intermediate in the gas-phase formation of MoHCl<sub>4</sub> and BH<sub>2</sub>Cl from MoCl<sub>5</sub> and BH<sub>3</sub> via ligand exchange, doublet, with both the old and the new bonds
functional: ωB97M-V//ωB97X-D3(BJ)
remark: not checked against measurements
ΔH_298 with respect to the isolated reactants: -83.9 kJ/mol

HfZrO4 (Pc), C on O's site next to interstitial H, polar orthorhombic phase, Hf and Zr in alternate (001) planes, charge -3, at a 4-fold site of O, C1 symmetry, local vibrational mode: the 2nd highest of 4
functional: DFT-r2SCAN
remark: the structure may be metastable in r2SCAN
harmonic frequency shift on replacing the defect's hydrogen with deuterium: -350.5 cm⁻¹
harmonic H/D frequency ratio with the defect's H replaced by D: 1.378

clean (110) surface of tungsten, pentakis(dimethylamido)tantalum adsorbed on a full inhibitor layer of aniline (bound by aniline → C6H6N* + ½ H2; 2.0 per nm²), at a gas pressure of 10 Pa, in a 1.48 nm² simulation cell
functional: transition-state theory on rev-vdW-DF2//r2SCAN+rVV10
remark: not checked against measurements; with estimated vibrations
common logarithm of the fraction of sites occupied by the intact molecule at equilibrium at 250 °C, disregarding reactions: -7.5

gaseous Ni(CO)3(CNMe), name: tricarbonyl(methyl isocyanide)nickel
functional: ωB97M-V//ωB97X-D3(BJ)
remark: not checked against measurements; the double hybrid and the other functionals disagree; the ion is at best metastable
anion vertical detachment energy: 0.88 eV

chd adsorbed on N/Ti-terminated TiN(100), chd: 1,3-cyclohexadiene
functional: rev-vdW-DF2
longest carbon-carbon bond length in the adsorbate: 1.55 Å

the first transition state in the aqueous cleavage of the Ge-H bond of Ge(OH)3-H by water, 3 further explicit waters, in pure water, associative path; at this point: Ge-O forms and 2 H transfers
functional: B3LYP-D4/C-PCM
Ge–H(leaving group) distance: 1.535 Å
imaginary-mode frequency ν<sub>i</sub> (magnitude): 712 cm⁻¹
r(Ge–O, forming): 1.978 Å
angle between the forming bond and the leaving-group bond: 92 degrees

wz-GaN with Sc on 25% of all cation sites, added plane by plane to adjacent (0001) layers, stress-free Ga<sub>36</sub>Sc<sub>12</sub>N<sub>48</sub> supercell, lowest-barrier unconstrained polarization reversal pathway found in 48 f.u.
functional: DFT (LDA)
remark: not checked against measurements
polarization switching barrier: 84.6 meV per formula unit

β-Si3N4(0001) with 6.0 OH and 6.0 NH per nm², 1.50 nm² cell
functional: HSE06//r2SCAN+rVV10
vacuum-referenced VBM of the slab's upper half: -7.47 eV
vacuum-referenced CBM projected on the upper half of the slab: -1.27 eV

Pd5AlI2 (I4/mmm), r2SCAN structure
functional: r2SCAN + Boltzmann transport with a constant relaxation time
remark: this method missed its lab check on Hall coefficients for a constant mean free path; without dispersion, so weakly bound layers or chains may lie too far apart; so anisotropic that a polycrystal's value can lie far from the mean
ordinary Hall coefficient R<sub>0</sub> at 295 K in a weak field parallel to a (negative for electron-like carriers): -1.37 ×10⁻¹⁰ m³/C
ordinary Hall coefficient R<sub>0</sub> in the low-field limit (T = 295 K, H ∥ c, negative for electrons): -10.4 ×10⁻¹⁰ m³/C
direction-averaged ordinary low-field Hall coefficient R<sub>H</sub> at 295 K (negative for electrons): -4.38 ×10⁻¹⁰ m³/C

Nb (Im-3m), Sn on Nb's site at the coherent twin boundary on (112), after sliding sideways from the ideal structure
functional: PBEsol on r2SCAN geometries
remark: not checked against measurements; the reference site may not be converged
ΔE<sub>seg</sub> (site adjacent to the fault plane, nearest position, negative = segregation favored): -0.055 eV

SiGe (F-43m) with Sb on 3.7% of the Ge sites (8.7×10²⁰ cm⁻³), ordered alloy, periodic array of neutral dopants, at the undoped r2SCAN lattice, no spin-orbit coupling
functional: HSE06 on r2SCAN geometries
remark: not checked against measurements
valence-band shift ΔE<sub>v</sub> relative to the undoped crystal, aligned at the host cores: -0.049 eV
valence-band-edge spectral weight after doping: 100 %
Sb share of the VB edge: 2.9 %
doping-induced conduction band edge shift (aligned at the host cores): -0.088 eV
remaining spectral weight at the bottom of the conduction band: 99 %
projection of the CBM state onto Sb: 4.8 %

Te-substituted rutile TiO<sub>2</sub> (3 Te_Ti per 8-f.u. cell), single SQS, zero stress, space group C2, ideal rutile axes with a ≤ b
functional: DFT (LDA)
remark: the same calculation in r2SCAN+rVV10 missed its lab check; the cell is polar, so this may be a frozen ferroelectric's response; undoped rutile TiO2 comes out much too soft
wavenumber of the soft transverse optical phonon polarised along a: 144 cm⁻¹
soft-mode frequency along the b axis: 144 cm⁻¹
wavenumber of the soft transverse optical phonon polarised along c: 166 cm⁻¹
ratio of the soft-mode dielectric strength to the ionic permittivity along a: 0.18
fractional soft-mode contribution to ε<sub>ion</sub> along b: 0.18
ratio of the soft-mode dielectric strength to the ionic permittivity along c: 0.48